DFT results

r2SCAN gives rhombohedral Mg3Hf4N8 (magnesium hafnium nitride) [R-3m] (remark: the magnetic order is undecided) a highest magnetic moment on any atom of 0.22 Bohr magnetons, a μ0M of 0.00 T, an absolute value of the spin polarization at EF of 0.00 % and an E(lowest non-FM order) − E(FM) of -1 meV per magnetic atom.
r2SCAN gives the (112) surface of BaNi2P4 [Immm] (no spin) a surface energy per unit area of 0.68 J/m².
r²SCAN+rVV10 predicts that the (110) chalcopyrite copper indium diselenide surface [I-42d] has a surface energy per unit area of 0.54 J/m².
r2SCAN predicts that TiV4O12 [P213] has a volume of 15.7 Å3/atom.
r2SCAN predicts that YHf2Au7 [P4/mmm] has a net spin moment of 0.00 μ_B/atom.
r²SCAN+rVV10 predicts that orthorhombic LiSiAsSe [Pca21] has a net spin moment of 0.00 μ_B/atom.
r2SCAN gives the (110) face of tetragonal Cr5B4 (chromium boride) [P42/mmc] a WF of 5.07 eV.
r²SCAN+rVV10 predicts that monoclinic Ba4Hf3O8(O2)2 [C2/m] has a net spin moment of 0.00 μ_B/atom.
r2SCAN gives the (0001) surface of RbIn3Ta3WO12 [R-3m] a surface energy per unit area of 0.90 J/m².
HSE06 predicts that monoclinic ordered Hf0.5Zr0.5Se2 [C2/c] has a computed direct band gap of 1.11 eV.
r2SCAN predicts that cubic Sc-Ag-Zn compound Sc2AgZn [Fm-3m] has a net spin moment of 0.00 μ_B/atom.
r²SCAN+rVV10 predicts that the (001) surface of TaOI3 [P21/m] has a surface energy per unit area of 0.12 J/m².
r²SCAN+rVV10 gives Rb4Zr5O12 [R-3] a ΔE vs. competing phases of 54 meV atom⁻¹.
r2SCAN gives BaSiTeSe2 [Pnma] a bulk elastic modulus of 32 GPa.
HSE06 predicts that tetragonal Cr17FeSi36 (chromium iron silicide) [P4/mmm] has a computed bandgap of 0.00 eV.
r2SCAN gives rhombohedral Ba-Pd compound Ba3Pd2 [R-3] a bulk elastic modulus of 21 GPa.
r2SCAN gives orthorhombic Zr-Hg-Cd compound ZrHgCd [Pnma] a shear elastic modulus of 35 GPa and a Young's modulus E of 94 GPa.
r²SCAN+rVV10 predicts that KZr4Cu2Si4P2Se2F [P-4m2] has a formation energy per atom of -1.20 eV per atom.
r2SCAN predicts that orthorhombic zinc diselenite (ZnSe2O5) [Pbcn] has a net spin moment of 0.00 μ_B/atom.
r²SCAN+rVV10 gives orthorhombic Mg2ZnTeSe2 [Imm2] a formation energy per atom of -1.11 eV per atom.
r2SCAN predicts that rhombohedral Pb3CdRu4O14 (lead cadmium ruthenium oxide) [R-3m] (remark: the magnetic order is undecided) has a net spin moment of 0.00 μ_B/atom.
r2SCAN gives triclinic Zr10Ni4Pt6In6Sb3Te [P1] a volume of 20.7 Å3/atom.
r²SCAN+rVV10 predicts that BiIn3Te4 [I4/mmm] has a volume of 31.0 Å3/atom.
r²SCAN, harmonic predicts that monoclinic sodium bismuth sulfide (NaBiS2) [C2/c] has a lowest Γ-point optical phonon frequency (r2SCAN, negative if imaginary) of 53 1/cm, a highest Γ-point phonon frequency without LO-TO splitting (r2SCAN) of 233 1/cm, a lowest wavenumber of the cell-doubling phonons calculated with r2SCAN (negative if imaginary) of 39 1/cm, a frequency of the most unstable phonon mode from r2SCAN (negative, or 0 if all modes are stable) of 0 1/cm, a maximum phonon energy ħω_max (r²SCAN) of 302 1/cm and a phonon DOS centroid (r2SCAN) of 150 1/cm.